BaPbSn2S4 [C2/m, #12] (+1.5% equibiaxial strain in (010), other strain components zero) was studied in PBEsol, where its mean distance to the nearest neighbour equals 2.852 Å, its shortest distance from Pb to its first shell of neighbours equals 2.961 Å and its longest distance from Pb to its first shell of neighbours equals 2.996 Å.